| crystal | symmetry | system | method | remark | result |
|---|---|---|---|---|---|
| La2MnTiO6 | P21/c | - | r2SCAN+U | - | calculated density 6.19 g/cc; decomposition energy (negative if stable) -24 meV atom⁻¹ |
| AgCuCdSiTe4 | I-4 | - | DFT-r2SCAN | - | bulk modulus B 49 GPa |
| Ag2S3 | C2/c | - | DFT-HSE06 | - | atomic volume 27 Å³/atom |
| ZrSn2O6 | P-31m | - | DFT-r2SCAN | - | calculated Eg^dir 3.95 eV |
| Cu2NiSiO5 | C2/m | - | r2SCAN+U | - | atomic volume 11 Å³/atom |
| LaMn2Si2 | I4/mmm | - | DFT-r2SCAN | - | width of the hyperbolic energy window 0.00 eV; chroma C* 4; perceptual lightness L* 76; CIELAB red–green component -2; b* color value (+ yellow, − blue) 3; minimum plasma frequency over polarization directions 2.21 eV |
| SrTiN2 | P4/nmm | - | DD-r2SCANH with spin-orbit coupling | - | DD-r²SCANH Eg(min. direct) − Eg(fundamental) 0.00 eV |
| TiPt | P-3m1 | - | DFT-r2SCAN | - | formation energy per atom -1.0 eV atom⁻¹ |
| PbCu2CdTe3S(021) slab | Cm | - | r2SCAN+rVV10 | - | specific surface energy 0.4 J m-2 |
| Ruddlesden–Popper Sr3Zr2O7 | Cmc21 | - | DFT-r2SCAN | - | net magnetization 0.0 μ_B/atom |
| Sr4Cu2O7 | C2/m | temperature: 900, bands: hse06, carriers: electrons, doping: 19 | phonons at Γ and the response to a field (r2SCAN+U) | - | static dielectric constant used in AMSET 10.5; effective polar phonon energy 43 meV |
| Au2ZnAl2 | Pmmn | (001) surface | DFT-r2SCAN | - | E_vac − EF 4.3 eV |
| KBa4O5 | Immm | - | DFT-PBEsol | the magnetic order is undecided | site magnetic moment (max.) 0.21 μ_B; μ_0M_s 0.05 T; spin polarization ratio at the Fermi energy (absolute value) 77 %; ferromagnetic stabilization energy relative to the lowest competing magnetic order 1 meV per magnetic atom |
| SrBi6V4O20 | P-1 | - | DFT-r2SCAN | - | shear elastic modulus 31 GPa; modulus of elasticity 76 GPa |
| AgInSiSe4 | I-4 | - | r2SCAN+rVV10 | - | LTC in the direction of easiest heat flow at 300 K from the phonon Boltzmann equation at the r2SCAN level 2.15 W/(m K) |
| Ag2GeTe2S(100) slab | Cmc21 | - | r2SCAN+rVV10 | - | specific surface energy 0.2 J m-2 |